Computed values

| Formula | Symmetry | System | Functional | Remark | Result |
|---|---|---|---|---|---|
| Ni2Al3 | I4/mmm | +2.4% uniaxial strain along [100], other dimensions held | r2SCAN meta-GGA | - | average DOS within approximately ±0.2 eV of the Fermi level 0.254 states/eV per atom; elastic strain energy 3.995 meV per atom; uniaxial tensile stress (negative in compression) 4.286 GPa |
| RePd5 | Cmmm | +2.4% biaxial strain in the (001) plane, other dimensions held | HSE06 hybrid DFT | - | average DOS within approximately ±0.2 eV of the Fermi level 0.637 states/eV per atom; elastic strain energy 22.53 meV per atom; mean in-plane stress (negative in compression) 9.451 GPa |
| NbPd3Pt5 | Imm2 | - | BLYP | doubtful: the average over energy may be far from the value at the Fermi level itself, and can even change the other way | average DOS within approximately ±0.2 eV of the Fermi level 0.841 states/eV per atom |
| LaMnAl6 | P4/mmm | on the lattice of SrMnAl6 | HSE06 hybrid DFT | - | average DOS within approximately ±0.2 eV of the Fermi level 0.257 states/eV per atom; spin polarization near the Fermi level -40.81 %; maximum site-projected spin moment 3.716 Bohr magnetons |
| Sc5Ni | C2/m | - | SCAN | - | average DOS within approximately ±0.2 eV of the Fermi level 1.304 states/eV per atom |
| Cr2Au3Cu | P4/mmm | - | DFT-LDA | not the ground state | average DOS within approximately ±0.2 eV of the Fermi level 0.792 states/eV per atom; spin polarization near the Fermi level 49.32 %; maximum site-projected spin moment 3.373 Bohr magnetons |
| Mo3Pd | Pm-3n | - | TM | - | average DOS within approximately ±0.2 eV of the Fermi level 0.984 states/eV per atom |
| Mo2CoB2 | Immm | - | DFT-LDA | - | average DOS within approximately ±0.2 eV of the Fermi level 0.538 states/eV per atom |
| Hf4AlC2Se | P-6m2 | +1.5% biaxial strain in the (0001) plane, other dimensions held | SG4 | - | average DOS within approximately ±0.2 eV of the Fermi level 0.190 states/eV per atom; elastic strain energy 8.320 meV per atom; mean in-plane stress (negative in compression) 5.494 GPa |
| Ti | R-3m | -0.8% uniaxial strain along [1-100] | TM | - | average DOS within approximately ±0.2 eV of the Fermi level 1.183 states/eV per atom; average Fermi velocity 2.756 10⁵ m/s |
| full-Heusler TiRu2Si | - | - | optB88-vdW | - | average DOS within approximately ±0.2 eV of the Fermi level 0.025 states/eV per atom |
| BaY2N2 | I4/mmm | using the BaY2O2 cell parameters | v2-sregTM | - | average DOS within approximately ±0.2 eV of the Fermi level 1.123 states/eV per atom |
| WSnSeS3 | - | 2D slab | DFT (PBEsol) | - | average DOS within approximately ±0.2 eV of the Fermi level 0.233 states/eV per atom |
| MnAu4In3 | I4/mmm | - | OFR2 | - | average DOS within approximately ±0.2 eV of the Fermi level 0.355 states/eV per atom; spin polarization near the Fermi level -22.87 %; maximum site-projected spin moment 3.967 Bohr magnetons |
| WPdNi2Ge2 | P4mm | [110]–[001] shear strain: +2.25% | r2SCAN meta-GGA | - | average DOS within approximately ±0.2 eV of the Fermi level 0.750 states/eV per atom; elastic strain energy 1.148 meV per atom; shear stress component 1.211 GPa |
| Sc5P4S | I4/mmm | at 9 GPa | DFT-LDA | - | average DOS within approximately ±0.2 eV of the Fermi level 0.199 states/eV per atom |
| Rh3Zn | Imm2 | +1.5% (100) biaxial strain, out-of-plane dimension fixed | DFT (PBEsol) | - | average DOS within approximately ±0.2 eV of the Fermi level 0.740 states/eV per atom; average Fermi velocity 3.969 10⁵ m/s; elastic strain energy 9.977 meV per atom; mean in-plane stress (negative in compression) 8.051 GPa |
| Ta2GaSe2 | R-3m | -1.5% isotropic strain within the (0001) plane | OFR2 | - | average DOS within approximately ±0.2 eV of the Fermi level 0.450 states/eV per atom |
| Zr6GaP2 | P-62m | +3% (0001) biaxial strain, out-of-plane dimension fixed | LDA+SOC | - | average DOS within approximately ±0.2 eV of the Fermi level 0.391 states/eV per atom; elastic strain energy 33.70 meV per atom; mean in-plane stress (negative in compression) 9.197 GPa |
| CoPb | C2/m | on the lattice of CoSn | HSE06 hybrid DFT | - | average DOS within approximately ±0.2 eV of the Fermi level 0.387 states/eV per atom |
| PtNi4 | I4/m | +2.4% biaxial strain in the (001) plane, other dimensions held | v2-sregTM | - | average DOS within approximately ±0.2 eV of the Fermi level 1.343 states/eV per atom; spin polarization near the Fermi level -73.35 %; maximum site-projected spin moment 0.738 Bohr magnetons |
| V8Re | I4/mmm | - | DFT (PBEsol) | - | average DOS within approximately ±0.2 eV of the Fermi level 1.308 states/eV per atom |
| K2Ru4As3P | Amm2 | - | rev-vdW-DF2 | - | average DOS within approximately ±0.2 eV of the Fermi level 0.527 states/eV per atom |
| LiPd2Sb | Fm-3m | - | GW (G₀W₀@PBEsol) | - | average DOS within approximately ±0.2 eV of the Fermi level 0.410 states/eV per atom; average Fermi velocity 7.967 10⁵ m/s |
| TaRhNi4 | F-43m | -2% biaxial strain in the (111) plane | HSE06 hybrid DFT | - | average DOS within approximately ±0.2 eV of the Fermi level 0.602 states/eV per atom; elastic strain energy 14.25 meV per atom; mean in-plane stress (negative in compression) -9.982 GPa |
| Sc2TiO | P63/mmc | - | r2SCAN meta-GGA | - | average DOS within approximately ±0.2 eV of the Fermi level 0.802 states/eV per atom |
| Ru2CuAl6 | C2/m | +2.4% axial strain in the [100] direction | DFT (PBEsol) | - | average DOS within approximately ±0.2 eV of the Fermi level 0.218 states/eV per atom; elastic strain energy 4.451 meV per atom; uniaxial tensile stress (negative in compression) 4.183 GPa |
| Mo3CoPt2Ni2 | Pmmm | - | r2SCAN meta-GGA | - | average DOS within approximately ±0.2 eV of the Fermi level 0.822 states/eV per atom; spin polarization near the Fermi level 13.70 %; maximum site-projected spin moment 1.776 Bohr magnetons |
| MgScIn6 | P4/mmm | - | LAK | - | average DOS within approximately ±0.2 eV of the Fermi level 0.512 states/eV per atom |
| YNiAlGa | Cmc21 | - | MS-B86bl | - | average DOS within approximately ±0.2 eV of the Fermi level 0.401 states/eV per atom |
| Pd5Cu | Cmmm | +1.5% isotropic strain within the (001) plane | SCAN+rVV10 | - | average DOS within approximately ±0.2 eV of the Fermi level 1.240 states/eV per atom |
| Ti2TaC | P63/mmc | - | r2SCAN+SOC | - | average DOS within approximately ±0.2 eV of the Fermi level 0.899 states/eV per atom |